Computed values

Compound; Space group; Case; Functional; Remark; Electron affinity χ [eV]; experimental value
W2S3Se; No. 8; nanosheet, 2 monolayers; PBEsol; doubtful; 3.60; -
SnO; Pmn21; sheet, 2 layers; r2SCAN+rVV10; -; 3.08; SnO (P4/nmm): electron affinity = 3.8 eV (printed film about 4 nm thick, UPS)
Pb3Sn2SeTe4; No. 107; (100) slab, 6.7 Å thick layer; PBE; -; 4.14; -
chalcopyrite copper gallium selenide; -; (110) slab, 4.0 Å thick layer; PBE; -; 3.76; CuGaSe2 (I-42d): electron affinity = 4 eV
MoSeTe; No. 164; nanosheet, 3 monolayers; PBE+D3(BJ); doubtful; 4.40; -
GeSc2Se2Te2; No. 44; (100) slab, 8.4 Å thick layer; LDA; -; 4.36; -
ScAl3O6; No. 164; (10-10) slab, 8.2 Å thick layer; HSE06; -; 2.68; -
B1 silver(I) chloride; -; (001) slab, 8.4 Å thick layer; LDA; -; 4.98; AgCl (Fm-3m): electron affinity = 3 eV
Janus SnSSe; P3m1; sheet, 3 layers; HSE06@PBE; doubtful; 5.57; -
ferroelectric sodium nitrite; -; (010) slab, 13.7 Å thick layer; r2SCAN; -; 4.29; -
molybdenum diselenide; -; nanosheet; PBEsol; -; 3.79; -
AuAlAsBr; Cc; (010) surface, 22.8 Å film; HSE06@PBE; -; 3.29; -
pyrite-type OsS2; Pa-3; (001) surface, 11.3 Å film; LDA; -; 4.88; -
chalcopyrite cadmium silicon arsenide; -; (110) slab, 4.2 Å thick layer; PBEsol; -; 4.40; CdSiAs2 (chalcopyrite, I-42d): electron affinity = 3.85 eV
bismuth telluride iodide; No. 156; nanosheet, 3 monolayers; r2SCAN+rVV10; doubtful; 3.92; -
Li3Al2GaO6; No. 12; (010) slab, 12.8 Å thick layer; vdW-DF-C09; -; 2.59; -
lead(II) bromide; No. 64; nanosheet, 2 monolayers; rev-vdW-DF2; -; 4.49; -
GaAl2N2As; P21; (100) surface, 5.2 Å film; PBE; -; 4.07; -
zincblende aluminum antimonide; -; (110) slab, 4.4 Å thick layer; PBEsol; -; 3.81; electron affinity = 3.65 eV (single crystal, (110) face, photoelectric threshold minus gap)
rocksalt cesium iodide; -; (001) slab, 11.7 Å thick layer; r2SCAN; -; 1.12; CsI (Pm-3m): electron affinity = 0.1 eV
scheelite-type SrMoO4; I41/a; (001) surface, 9.1 Å film; LDA; -; 3.68; -
ScTeCl; -; nanosheet, with +1% equibiaxial strain applied in the sheet plane; PBEsol; doubtful; 3.80; -
Al3BAs4; No. 160; (11-20) slab, 9.6 Å thick layer; LDA; -; 4.73; -
Ga2Al2C3; No. 166; (11-20) slab, 5.0 Å thick layer; PBE+D3(BJ); -; 4.43; -
chalcopyrite MgSiN2; I-42d; (110) surface, 4.9 Å film; TPSS; -; 2.90; -
InGaS2; No. 160; nanosheet, 2 monolayers; HSE06@PBE; doubtful; 4.51; -
Ge3STe2; No. 8; (010) slab, 8.1 Å thick layer; PBE; -; 3.93; -
InGaSe2; No. 160; nanosheet, 4 monolayers; PBE0@PBE; doubtful; 3.95; -
β-silicon nitride; -; (0001) slab, 4.4 Å thick layer; HSE06@PBE; -; 4.15; Si3N4 (amorphous): electron affinity = 2.1 eV
GaAlS3; C2/m; (001) surface, 20.3 Å film; HSE06@PBE; -; 4.58; -
beta-Zr2N2S; -; (11-20) slab, 7.1 Å thick layer; LDA; -; 4.31; -
rock-salt NaCl; Fm-3m; (110) surface, 10.1 Å film; PBE+rVV10L; -; 2.08; NaCl (rock salt, Fm-3m): electron affinity = 0.5 eV (single crystal, from lowering of Na work function at Na colloids in NaCl, photoconductivity versus photoemission threshold)